## wurtzite Al0.67Sc0.33N with Zn on 2.08% of the cation sites and O on 2.08% of the anion sites, stress-free, one quasi-random Al31Sc16ZnN47O cell, uniform polarization reversal through the layered hexagonal structure
DFT (LDA) results
spontaneous polarisation along c, taken as half the switched charge: 105.6 μC/cm2

## noncentrosymmetric orthorhombic Pca2₁ polymorph of Hf0.5Zr0.5O2, (101) film at -3% biaxial strain, one quasi-random Hf16Zr16O64 cell, uniform polarization reversal through the tetragonal structure
DFT (LDA) results
remark: not checked against measurements
spontaneous polarisation along c, taken as half the switched charge: 63.0 μC/cm2